Simulation summary

According to r2SCAN, Na3Ba3As2Bi (P-62m) (at 4.5 GPa) has a mean electron mass of 0.29 m_e.